First-principles data

Rh$_3$Te$_8$ [R-3] / HSE06 hybrid DFT / N(E) within ~0.4 eV of E$_F$: 0.265 states/eV per atom